Computed values

| Compound | Space group | System | Theory | Result |
|---|---|---|---|---|
| Ag3In | No. 164 | (0001) biaxial strain, ε_∥ = +2.4%, ε_⊥ = 0 | DFT-LDA | lowest zone-center optical phonon frequency (negative if imaginary) 50.19 cm-1 |
| W3MoS8 | P-6m2 | - | PBE+D3(BJ) | lowest zone-center optical phonon frequency (negative if imaginary) 21.45 cm-1; ε_∞ (isotropic average) 11.89; n_avg (long-wavelength limit, mean over directions) 3.449 |
| Ba2O6PbSn | No. 123 | - | GGA-PBEsol | lowest zone-center optical phonon frequency (negative if imaginary) 73.66 cm-1 |
| 2H-CuO2Sc | No. 194 | - | r²SCAN | lowest zone-center optical phonon frequency (negative if imaginary) 54.55 cm-1; ε_∞ (isotropic average) 5.503; n_avg (long-wavelength limit, mean over directions) 2.346; birefringence n_∥ − n_⊥ relative to the optic axis -0.188 |
| GePtRuSi | No. 4 | - | PET-OMat-S (machine-learned potential) | lowest zone-center optical phonon frequency (negative if imaginary) 65.09 cm-1 |
| KInF4 (potassium tetrafluoroindate) | No. 119 | same cell size and shape as KGaF4 | GGA-PBE | lowest zone-center optical phonon frequency (negative if imaginary) -101.9 cm-1; ε_∞ (isotropic average) 2.155 |
| Al2NP | No. 156 | (0001) in-plane biaxial strain of -1.2% | GGA-PBEsol | lowest zone-center optical phonon frequency (negative if imaginary) 144.2 cm-1 |
| BN | P-6m2 | - | GFN1-xTB (tight binding) | lowest zone-center optical phonon frequency (negative if imaginary) 10.51 cm-1 |
| InN6Sc5 | No. 10 | under uniaxial strain of -1% in the [010] direction | GGA-PBE | lowest zone-center optical phonon frequency (negative if imaginary) 122.6 cm-1 |
| L12 LaPd3 | - | (001) biaxial strain, ε_∥ = -3%, ε_⊥ = 0 | GGA-PBEsol | lowest zone-center optical phonon frequency (negative if imaginary) 113.1 cm-1 |
| Cr2MoO9 | P-3m1 | - | MACE-MPA-0 (machine-learned potential) | lowest zone-center optical phonon frequency (negative if imaginary) -465.2 cm-1 |
| As2Ga4PSb | No. 38 | - | SevenNet-l3i5+D3(BJ) (machine-learned potential) | lowest zone-center optical phonon frequency (negative if imaginary) 55.68 cm-1 |
| K2ClBr | R-3m | -2% biaxial strain in the (0001) plane | vdW-DF2 | lowest zone-center optical phonon frequency (negative if imaginary) 91.52 cm-1 |
| VWO5 | Amm2 | - | PET-OMat-S (machine-learned potential) | lowest zone-center optical phonon frequency (negative if imaginary) -435.1 cm-1 |
| GeSc2Se2Te2 | No. 119 | - | PET-MAD-S 1.6 (machine-learned potential) | lowest zone-center optical phonon frequency (negative if imaginary) -83.09 cm-1 |
| SiZr2SnO8 | Amm2 | - | MACE-MPA-0 (machine-learned potential) | lowest zone-center optical phonon frequency (negative if imaginary) 88.18 cm-1 |